crystal  symmetry  system  theory  remark  result
AgRuZrSc  P4mm, No. 99  -  HSEsol+SOC  -  calculated band gap 0.00 eV
TiTaW  P3m1  -  vdW-DF  -  calculated band gap 0.00 eV
(010) ZnTlLiSe₂ surface  C2/m, No. 12  6.2-Å-thick slab  HSE  -  ionization potential 5.46 eV
Ti4Pd4Zn  I4/mmm  neutral Ti vacancy, 27-atom cell, from the pure elements  optB88-vdW  doubtful: it includes the strain energy of another functional's geometry  formation energy 1.71 eV